DFT-r2SCAN gives InGa4As5 in Cm a volume per atom of 23.8 A^3/atom.
PET-OMat-S (machine-learned potential) gives CoAgAl5 in R3m a heat of formation of -0.11 eV per atom.